{"compound": "tetragonal AgGa4AlSe8", "space_group": "P-42m", "method": "HSE06 hybrid DFT", "formation energy per atom [eV atom⁻¹]": -0.71}
{"compound": "C49 titanium disilicide", "space_group": "Cmcm", "system": "+2% biaxial strain in (100), no Poisson relaxation", "lab value": "unstrained TiSi2 (C49, Cmcm): band gap 0 eV (metallic, no gap)", "method": "HISS", "theoretical band gap [eV]": 0.00}
{"compound": "rhombohedral Sr2FeAuO6", "space_group": "R-3", "method": "HSE06 hybrid DFT", "remark": "not the ground state; doubtful", "theoretical band gap [eV]": 1.74}
{"compound": "triclinic In2Ga2Al2SbAs5", "space_group": "P1", "method": "HSE06 hybrid DFT", "crystallographic density Dx [g cm⁻³]": 4.969, "mean NN distance [Å]": 2.506, "a-axis length [Å]": 7.209, "b-axis length [Å]": 7.215, "unit-cell parameter c [Å]": 7.218, "average distance from As to its 4 nearest neighbors [Å]": 2.533}
{"compound": "orthorhombic Ge3Si7", "space_group": "Imm2", "method": "OFR2", "volume [Å³/atom]": 20.6}
{"compound": "cubic MnRh2Ga", "space_group": "Fm-3m", "system": "under uniaxial strain of +1.5% in the [001] direction, other dimensions fixed", "method": "r2SCAN meta-GGA", "remark": "without LO-TO splitting", "maximum zone-center phonon frequency (no LO-TO splitting) [1/cm]": 238}
{"compound": "rhombohedral Al4Ga2Sb5As", "space_group": "R3", "method": "DFT (PBEsol)", "volume [Å³/atom]": 27.8}
{"compound": "tetragonal Ta2Pd", "space_group": "I4/mcm", "system": "lattice fixed to that of Ta2Ni", "method": "HSE06 hybrid DFT", "theoretical band gap [eV]": 0.00}
{"compound": "tetragonal Li2TlGaTe4", "space_group": "I-4", "system": "uniaxial [001] strain of +1%", "method": "r2SCAN meta-GGA", "a-axis length [Å]": 6.414, "unit-cell parameter c [Å]": 12.56, "crystallographic density Dx [g cm⁻³]": 5.129, "mean NN distance [Å]": 2.697, "d_min(Te–first shell) [Å]": 2.632, "largest Te–ligand distance in the first coordination shell [Å]": 2.880}
{"compound": "trigonal HfTi2SiC4", "space_group": "P3m1", "method": "r2SCAN+D3(BJ)-ATM", "reciprocal of the direction-averaged inverse hole effective mass [m0]": 1.137}
{"compound": "tetragonal Ca3Pd2Au", "space_group": "P4/mmm", "method": "DFT (PBEsol)", "crystallographic density Dx [g cm⁻³]": 6.827, "mean NN distance [Å]": 3.020, "a-axis length [Å]": 3.495, "unit-cell parameter c [Å]": 10.56, "average of the 8 shortest interatomic distances from the Pd site [Å]": 3.008}
{"compound": "tetragonal Ba2HfS2Se2", "space_group": "I4/mmm", "method": "PET-OMat-S (machine-learned potential)", "bulk modulus K [GPa]": 52}